DFT results

- Rh2PtSn (P4/mmm): r2SCAN Rh 4d PDOS at E_F (states/eV/Rh atom) 0.83, Pt 5d PDOS at E_F (states/eV/Pt atom) 0.42, Sn 5s PDOS at E_F (states/eV/Sn atom) 0.24, Sn 5p PDOS at E_F (states/eV/Sn atom) 0.19
- Ti2IrB2 (P4/mbm): r2SCAN Ti 3d PDOS at E_F (states/eV/Ti atom) 0.69, Ir 5d PDOS at E_F (states/eV/Ir atom) 0.38, B 2p PDOS at E_F (states/eV/B atom) 0.095
- SrAl2Sn2 (I4/mmm): r2SCAN Sr 4d PDOS at E_F (states/eV/Sr atom) 0.13, Al 3p PDOS at E_F (states/eV/Al atom) 0.077, Sn 5s PDOS at E_F (states/eV/Sn atom) 0.027, Sn 5p PDOS at E_F (states/eV/Sn atom) 0.23
- NdPt3B (P4mm): r2SCAN Nd 5d PDOS at E_F (states/eV/Nd atom) 0.18, Pt 5d PDOS at E_F (states/eV/Pt atom) 0.053, B 2p PDOS at E_F (states/eV/B atom) 0.088
- TiTaCu2Si4 (P4mm): r2SCAN Ti 3d PDOS at E_F (states/eV/Ti atom) 0.46, Ta 5d PDOS at E_F (states/eV/Ta atom) 0.32, Cu 3d PDOS at E_F (states/eV/Cu atom) 0.041, Si 3p PDOS at E_F (states/eV/Si atom) 0.085
- Ta3Fe4Ga (R-3m): r2SCAN Ta 5d PDOS at E_F (states/eV/Ta atom) 0.39, Fe 3d PDOS at E_F (states/eV/Fe atom) 0.38, Ga 4s PDOS at E_F (states/eV/Ga atom) 0.009, Ga 4p PDOS at E_F (states/eV/Ga atom) 0.18
- Ge2SbSe3 (P21/m): r2SCAN+rVV10 Ge 4s PDOS at E_F (states/eV/Ge atom) 0.089, Ge 4p PDOS at E_F (states/eV/Ge atom) 0.090, Sb 5s PDOS at E_F (states/eV/Sb atom) 0.014, Sb 5p PDOS at E_F (states/eV/Sb atom) 0.31, Se 4p PDOS at E_F (states/eV/Se atom) 0.19
- Sc3AgAu2 (P-3m1): r2SCAN Sc 3d PDOS at E_F (states/eV/Sc atom) 0.82, Ag 4d PDOS at E_F (states/eV/Ag atom) 0.065, Au 5d PDOS at E_F (states/eV/Au atom) 0.090
- Cu3Ag2Au2 (C2/m): r2SCAN Cu 3d PDOS at E_F (states/eV/Cu atom) 0.097, Ag 4d PDOS at E_F (states/eV/Ag atom) 0.046, Au 5d PDOS at E_F (states/eV/Au atom) 0.071
- Y2Mg3Pd2 (C2/m): r2SCAN Y 4d PDOS at E_F (states/eV/Y atom) 0.84, Pd 4d PDOS at E_F (states/eV/Pd atom) 0.12
- Ba6Ga2NF (Fm-3m): r2SCAN+rVV10 Ba 5d PDOS at E_F (states/eV/Ba atom) 0.50, Ga 4s PDOS at E_F (states/eV/Ga atom) 0.018, Ga 4p PDOS at E_F (states/eV/Ga atom) 1.24, N 2p PDOS at E_F (states/eV/N atom) 0.018, F 2p PDOS at E_F (states/eV/F atom) 0.002
- Ca2AgAl (P21/m): r2SCAN Ca 3d PDOS at E_F (states/eV/Ca atom) 0.46, Ag 4d PDOS at E_F (states/eV/Ag atom) 0.048, Al 3p PDOS at E_F (states/eV/Al atom) 0.97
- ordered Ba0.5Ca0.5LaSe2 (P2/m): r2SCAN+rVV10 Ba 5d PDOS at E_F (states/eV/Ba atom) 0.48, Ca 3d PDOS at E_F (states/eV/Ca atom) 0.25, La 5d PDOS at E_F (states/eV/La atom) 1.03, La 4f PDOS at E_F (states/eV/La atom) 0.16, Se 4p PDOS at E_F (states/eV/Se atom) 0.060
- Zr3Zn4 (I4/mmm): r2SCAN Zr 4d PDOS at E_F (states/eV/Zr atom) 1.00, Zn 3d PDOS at E_F (states/eV/Zn atom) 0.009
- LaYSb (I4/mmm): r2SCAN+rVV10 La 5d PDOS at E_F (states/eV/La atom) 0.97, La 4f PDOS at E_F (states/eV/La atom) 0.12, Y 4d PDOS at E_F (states/eV/Y atom) 0.94, Sb 5s PDOS at E_F (states/eV/Sb atom) 0.004, Sb 5p PDOS at E_F (states/eV/Sb atom) 0.052
- HfCo6Ge6 (P6/mmm): r2SCAN Hf 5d PDOS at E_F (states/eV/Hf atom) 1.00, Co 3d PDOS at E_F (states/eV/Co atom) 0.65, Ge 4s PDOS at E_F (states/eV/Ge atom) 0.035, Ge 4p PDOS at E_F (states/eV/Ge atom) 0.19